Calculated properties

Within r²SCAN, the (100) Ag₂RaSe₄Si surface in I222 (10.3 Å thick film) is found to have an average distance from each atom to its closest neighbor of 2.537 Å, a z_max − z_min of the slab's atomic positions of 9.723 Å and a smallest interatomic separation of 2.277 Å. Within GGA-PBEsol, a neutral missing Tl atom (v_Tl) (next to 4 Br, 2 I and 1 Tl) in Br₃I₂Tl₅ in C2/m (30-atom supercell, elemental reference states) is found to have a defect formation energy of 1.6 eV. I₄In₂Sr in C2/m was studied in r²SCAN, where its harmonic mean of the directional hole effective masses equals 1.178 m₀. the (101) Ag₄PdZn₅ surface in P4/mmm (9.1 Å thick film) was studied in r²SCAN, where its E_surf equals 1.2 J m⁻². Within HSE, the (001) Ni₄P₂Zr surface in P4₂/mnm (8.9 Å thick film) is found to have a calculated band-gap energy of 0.0 eV. Within r²SCAN, the (0001) Pd₃Te₂ surface in R32 (10.6 Å thick film) is found to have a mean density of states in a window of roughly ±0.2 eV centred on E_F of 0.700 states/eV per atom. the (112̄0) As₂NiY₂ surface in P6₃/mmc (8.1 Å thick film) was studied in GGA-PBEsol (remark: doubtful: the gap is so narrow that the bands may be crossed or inverted), where its calculated minimum vertical band gap equals 0.093 eV. AsMo₉Nb₃S₆Se₁₇ in P31m was studied in r²SCAN, where its mean density of states in a window of roughly ±0.4 eV centred on E_F equals 0.318 states/eV per atom.